Computed values

adsorbed tungsten cluster of 3 atoms on the clean Ti-terminated TiN(111) surface, lowest form found, unreacted with the surface / RPBE (remark: the same calculation in r2SCAN+rVV10 missed its lab check; the slab's magnetism may be an artefact) / E$_f$/atom, referenced to the bulk metal: 1.54 eV / average energy per atom needed to remove all atoms of the cluster from the surface to vacuum as free atoms: 6.12 eV
a 5-atom Rh cluster on a free monolayer of MoS2, with one top S in 16 missing, lowest form found, unreacted with the surface / rev-vdW-DF2 (remark: the same calculation in r2SCAN+rVV10 missed its lab check) / E$_f$/atom, referenced to the bulk metal: 1.68 eV / average energy per atom needed to remove all atoms of the cluster from the surface to vacuum as free atoms: 4.43 eV
Ru_3 cluster on α-cristobalite SiO$_2$(101) (4.9 NH$_2$/nm²), lowest form found, unreacted with the surface / PBEsol (remark: the same calculation in r2SCAN+rVV10 missed its lab check; may include a change of the surface itself; rests on an intact structure that is metastable against reacting with the surface; the surface is metastable, as it has a lower form) / E$_f$/atom, referenced to the bulk metal: 4.15 eV / average energy per atom needed to remove all atoms of the cluster from the surface to vacuum as free atoms: 3.61 eV
Cu5 supported on Si(100)-2×1 saturated with OH and H (one of each per dimer, all OH on the same side of the row), lowest form found, unreacted with the surface / PBEsol (remark: the same calculation in r2SCAN+rVV10 missed its lab check; an atom lies within the surface; rests on an intact structure that is metastable against reacting with the surface) / E$_f$/atom, referenced to the bulk metal: 1.07 eV / average energy per atom needed to remove all atoms of the cluster from the surface to vacuum as free atoms: 3.01 eV / dissociation energy into adsorbed 3-atom and 2-atom clusters: 1.08 eV
a 3-atom Co cluster on bare monoclinic HfO2(-111), lowest form found, unreacted with the surface / PBEsol (remark: the same calculation in r2SCAN+rVV10 missed its lab check) / E$_f$/atom, referenced to the bulk metal: 2.28 eV / average energy per atom needed to remove all atoms of the cluster from the surface to vacuum as free atoms: 3.54 eV
3-atom Rh cluster on bare Si0.5Ge0.5(100), with buckled dimers (p(2×2)), lowest form found, including any reaction with the surface / PBEsol (remark: the same calculation in r2SCAN+rVV10 missed its lab check; may include a change of the surface itself; an atom lies within the surface; it reacts with the surface, and a lower structure may well be missing) / E$_f$/atom, referenced to the bulk metal: -0.35 eV / average energy per atom needed to remove all atoms of the cluster from the surface to vacuum as free atoms: 7.03 eV
Ir cluster of 2 atoms on β-Si$_3$N$_4$(10$\bar{1}$0) carrying 4.5 NH$_2$/nm² and 4.5 NH/nm², lowest form found, unreacted with the surface / PBEsol (remark: the same calculation in r2SCAN+rVV10 missed its lab check; a lower flat form between the capping groups may have been missed; rests on an intact structure that is metastable against reacting with the surface) / E$_f$/atom, referenced to the bulk metal: 4.22 eV / average energy per atom needed to remove all atoms of the cluster from the surface to vacuum as free atoms: 4.16 eV
Rh_2 supported on non-terminated Ge(100) with a p(2×2) buckled-dimer structure, lowest form found, including any reaction with the surface / r2SCAN+rVV10 (remark: this method missed its lab check; may include a change of the surface itself; an atom lies within the surface; it reacts with the surface, and a lower structure may well be missing) / E$_f$/atom, referenced to the bulk metal: 0.36 eV / average energy per atom needed to remove all atoms of the cluster from the surface to vacuum as free atoms: 5.43 eV
a 3-atom Co cluster on Ru(0001), with a full layer of H in fcc hollows, lowest form found, including any reaction with the surface / r2SCAN+rVV10 (remark: this method missed its lab check; it reacts with the surface, and a lower structure may well be missing; the reference is hcp Co, though this method puts fcc lower) / E$_f$/atom, referenced to the bulk metal: 0.95 eV
W6 cluster adsorbed on monolayer WSe$_2$, lowest form found, unreacted with the surface / PBEsol (remark: the same calculation in r2SCAN+rVV10 missed its lab check) / E$_f$/atom, referenced to the bulk metal: 3.36 eV / average energy per atom needed to remove all atoms of the cluster from the surface to vacuum as free atoms: 5.78 eV / dissociation energy into adsorbed 3-atom and 3-atom clusters: 7.96 eV
Co6/Pt(111), lowest form found, unreacted with the surface / r2SCAN+rVV10 (remark: this method missed its lab check; includes a change of the slab's own moment; the program warned about an electronic state; the reference is hcp Co, though this method puts fcc lower) / E$_f$/atom, referenced to the bulk metal: 0.47 eV